Computed values

According to r2SCAN+SOC, hexagonal Li2Pd (space group P6/mmm) (r2SCAN structure) (remark: the lattice has imaginary phonons at 295 K in one or more functionals) has a Sharvin conductance per unit area through the (0001) plane of 0.830 ×10¹⁵ S/m², a Sharvin conductance per unit area through the (10-10) plane of 0.411 ×10¹⁵ S/m², a Sharvin conductance per unit area through the (11-20) plane of 0.398 ×10¹⁵ S/m² and a Sharvin conductance per unit area through the (10-11) plane of 0.715 ×10¹⁵ S/m².

According to transition-state theory on optB88-vdW//r2SCAN+rVV10, HfCl4 adsorbed on a full inhibitor layer of butanethiol (bound by BuSH → C4H9S* + ½ H2; 5.9 per nm²) on bare Mo(110) (1.54 nm² cell, gas at 10 Pa) (remark: not checked against measurements; with estimated vibrations) has a lg θeq for molecular adsorption at 250 °C, with no reactions considered of -9.2.

According to r2SCAN-D4/SMD//B3LYP-D4, the aqueous cleavage of the Hf-O bond of Hf(OH)3-OTi(OH)3 (a cluster model of doped or mixed HfO2) by acid hydrolysis with H3O⁺ (3 further explicit waters, etchant at 1 mol/L, hydrolysis) (remark: this method missed its lab check; the metal has fewer neighbors than in many solids, so may react far more easily than its film; the metal may hold too few waters; ωB97M-V's barriers on metals are below measured ones; forms with a further bridge, which can be much lower, were left out) has a largest free energy barrier at 25 °C measured from the reactants or any preceding minimum of 69.6 kJ/mol and a log10 of the Eyring rate constant per bond (s⁻¹) at 25 °C and 1 M etchant of 0.6.

At the HSE06 on r2SCAN geometries level, an O atom (bonded to 3 Ga at 1.83 to 1.96 Å) in amorphous InGaZnO4 generated with a cooling rate of 3 K/ps (defect-free, quenched sample 7) (remark: such values missed their lab check; a learned potential made the glass; the sign means little, as η is near 1) shows a ¹⁷O quadrupole coupling constant (C_Q) of -3.04 MHz.

According to r2SCAN on r2SCAN+rVV10 geometries, a surface Ru atom (bonded to 9 Ru, and to N of the adsorbate; 1.2 Å below the adsorbate-free surface's top heavy atom) beside intact adsorbed NH3 on Ru(0001), with a quarter layer of O in hcp hollows (2×2) (coverage 0.99 per nm²) has a Q_Bader of Ru (ground state) of 0.14 e and a net Bader charge of the core-ionized ruthenium atom, core-hole charge included of -0.17 e.

At the r2SCAN + Boltzmann transport with a constant mean free path level, La3Ni4Si4 (space group Immm) (r2SCAN structure, axes a < b < c) (remark: this method missed its lab check) shows a single-band carrier concentration at 295 K from the absolute value of the mean RH of 4.13 ×10²² cm⁻³ and a Hall mobility per nanometre of carrier mean free path (T = 295 K) of 0.957 cm2/V·s.

At the r2SCAN on r2SCAN+rVV10 geometries level, one Xe atom in amorphous organosilicate dielectric (SiCOH) averaging 0.33 methyl groups per silicon atom (simulated as Si30C10O55H30) (at one cell's lowest site, centred 3.11 Å from the nearest atom of the undisturbed glass, closest contact Xe to H 3.24 Å) (remark: not checked against measurements; the glass is a bond-switching model) shows a solution energy (relative to the free gas, negative if bound) of -0.11 eV.

At the a collision-limit estimate on r2SCAN-D4//PBE0-D3(BJ) with Lindemann falloff level, the gas-phase reaction Ir(MeCp)(chd) → Ir(chd) + MeCp (chd: 1,3-cyclohexadiene) (remark: not checked against measurements) shows a log10 of an upper bound on the rate constant in s⁻¹ at 300 °C, in 100 Pa of N2 of -23.3.

According to GGA-PBEsol, Ba-substituted perovskite SrTiO3 (4 Ba on Sr sites per 8 formula units) (one quasi-random cell, (001) film at +1% biaxial strain, space group Ama2, pseudocubic axes a ≤ b) (remark: not checked against measurements; for one orientation of the dopants) has an a-axis lattice constant of 3.980 angstrom, a lattice constant b of 3.980 angstrom, a unit-cell dimension c of 3.902 angstrom, a volume per f.u. of 61.82 Å³ and a mean angle subtended at a shared anion by adjacent octahedral cations of 172.8 degrees.

According to ωB97X-D3(BJ), the gas-phase insertion Si(CH3)3(N(CH3)2) + SiCl2 → CH3N(CH3)Si(CH3)2SiCl2CH3 has a Hirshfeld charge on the less positive Si at the reaction site in the product of 0.26 e and a Hirshfeld charge on the more positive Si at the reaction site in the product of 0.31 e.

According to r2SCAN+rVV10, a surface O atom (bonded to Zr, and to Hf of the adsorbate; accepting an H bond from O; 0.3 Å above the adsorbate-free surface's top heavy atom) beside the adsorbed product of the step O-Hf(C5H5)(NMe2)2* + H2O → O-Hf(C5H5)(NMe2)(OH)* + HNMe2 (earlier: HfCp(NMe2)3 binds at O-H and loses NMe2 as HNMe2) on hydroxylated monoclinic ZrO2(-111) surface (4.5 bridging OH/nm²) (coverage 0.75 per nm²) (remark: the product may have lower forms) has an interatomic distance between bonded O and Zr atoms of 2.05 angstrom, a surface–adsorbate O–Hf bond length of 1.94 angstrom and a H-bond distance as acceptor, measured to the H on the donor O of 2.01 angstrom.

According to r²SCAN, monolayer In2Se3 with the α-In2Se3-type structure (at -4% biaxial strain, uniform polarization reversal at fixed lattice) (remark: not checked against measurements) has a switching barrier of 20.66 meV per 5-atom cell.